DFT results

hydrogenated amorphous silicon, with 10% H (modelled as H12Si108), reaction Si-H + HF → Si-F + H2 of one molecule with one Si-H bond, at one 1.49 Å bond picked for a low transition state, with the attacked Si bonded to H at 1.49, H at 1.49, Si at 2.30 and Si at 2.30 Å, and the leaving H to Si at 1.49 Å, the 1st of 2 such, with the molecule beside it, before it reacts by r2SCAN+rVV10 (remark: a learned potential made the glass) => distance from the attacked Si to the leaving H 1.49 Å, distance from the attacked Si to the molecule's F 4.65 Å, distance from the molecule's F to the transferred H 0.94 Å, distance from the leaving H to the transferred H 4.40 Å
dissociation of adsorbed CH2C(CH)OH into adsorbed CH2C(CH)O and H on Ni(111) by RPBE//rev-vdW-DF2 => activation barrier from the adsorbed reactant 1.07 eV
a-Ta2O5, one N2 molecule by PBE0-D3(BJ) on r2SCAN+rVV10 geometries (remark: not checked against measurements; a learned potential made the glass) => solution energy at the lowest site (from the free gas, negative if bound, median over 5 cells) 0.22 eV
In-doped 4H-SiC (P6₃mc, 3.0×10²¹ cm⁻³, 6.25% of Si sites substituted), periodically repeated neutral dopants, h site coordinated by 4 C, r2SCAN lattice constants of the pristine host, site symmetry 3m, no SOC by HSE06 on r2SCAN geometries (remark: not checked against measurements; another form is close in energy, and other methods may prefer it; its carriers are neither clearly free nor bound; the valence band edge is ill-defined) => shift on doping of the lowest level into which the valence band edge splits (majority spin) -0.340 eV, spectral weight of the lowest level into which the valence band edge splits (majority spin) 41 %, shift on doping of the second-lowest level into which the valence band edge splits (majority spin) 0.330 eV, spectral weight of the second-lowest level into which the valence band edge splits (majority spin) 51 %
wurtzite AlN co-doped with Ca (25% of cation sites) and Si (25% of cation sites), relaxed lattice parameters and positions (zero stress), one Al24Ca12Si12N48 SQS, no configurational averaging by r2SCAN+rVV10 => static permittivity perpendicular to c (at fixed strain) 10.49, static permittivity along c (at fixed strain) 12.37
B–N bond cleavage in B(OH)2-NHSiH3 (a cluster model of SiBN) by H3PO4 in aqueous solution, 3 additional explicit water molecules, 1 M etchant, associative mechanism by r2SCAN-D4/SMD//B3LYP-D4 (remark: this method missed its lab check; the change with temperature is unreliable) => log10 of the Eyring rate per bond in s⁻¹ (80 °C, 1 mol/L of etchant) 4.4, log10 of the Eyring rate per bond in s⁻¹ (160 °C, 1 mol/L of etchant) 4.2
cubic BaHg (Pm-3m) by RPBE => lattice constant a 4.296 Å; vs experimental value: a = 4.133 Å (CsCl type)
zinc-blende SiGe (F-43m), vacancy of Ge next to interstitial F, an ordered alloy, charge -2, spin 1/2, about Cs symmetry, nucleus: Si with 4 Ge at 2.40 to 2.42 Å, 6.27 Å from the atom with the most spin, mean of 2 alike by HSE06 hybrid DFT => net spin on the atom (in its Voronoi cell) 0.017 electrons, net s spin on the atom (in its PAW sphere) 0.002 electrons, net p spin on the atom (in its PAW sphere) 0.006 electrons
amorphous SiBCN network in which 8% of the atoms are hydrogen (simulation cell Si28B24N54C8H10), one N2 molecule, min.-energy site, 1 cell, d(center–nearest atom) = 3.06 Å in pristine glass, min. contact d(N···H) = 2.64 Å by rev-vdW-DF2 on r2SCAN+rVV10 geometries (remark: not checked against measurements; the glass is a bond-switching model; for the intact gas, which may also react with the glass) => solution energy (from the free gas, negative if bound) -0.39 eV
isolated neutral Cl–Ag atom pair, lowest state found, impact parameter b = 0, vs. Ecm by scalar-relativistic r2SCAN (remark: not checked against measurements) => distance of closest approach (at 1 eV) 1.723 Å, distance of closest approach (at 3 eV) 1.651 Å, distance of closest approach (at 10 eV) 1.495 Å, distance of closest approach (at 30 eV) 1.284 Å, distance of closest approach (at 100 eV) 1.020 Å, distance of closest approach (at 300 eV) 0.799 Å
a-In–Ga–Zn–O with cation ratio In:Ga:Zn = 2:1:1, O atom (bonded to 2 In and 2 Zn; 2.68 Å from the defect) at an O vacancy holding one H (charge +1; as H on metal; the missing O was bonded to 1 In, 1 Ga and 2 Zn; nearest metals In at 1.9 Å, Zn at 2.0 Å, Zn at 2.1 Å, Ga at 2.2 Å and Ga at 3.6 Å) by r2SCAN meta-GGA (remark: such values missed their lab check; a learned potential made the glass) => quadrupole coupling C_Q of ¹⁷O -2.27 MHz, field-gradient asymmetry η 0.85
bare Ru(0001), reaction Hf(OtBu)4 → C16H35HfO4* + H* (by C-H scission; Hf(OtBu)4 = tetrakis(tert-butoxo)hafnium) at a full inhibitor layer of 3-hexyne (bound by hexyne → C6H9* + ½ H2; 3.2 per nm²), 1.57 nm² cell, gas at 10 Pa by transition-state theory on r2SCAN+rVV10 (remark: not checked against measurements; an unconfirmed saddle; assumes that the H is carried off; the inhibitors move aside, over an unknown barrier; with estimated vibrations) => log10 of the net rate per site in s⁻¹, ignoring competing reactions (150 °C) -20.3, log10 of the net rate per site in s⁻¹, ignoring competing reactions (250 °C) -17.5, log10 of the net rate per site in s⁻¹, ignoring competing reactions (350 °C) -15.6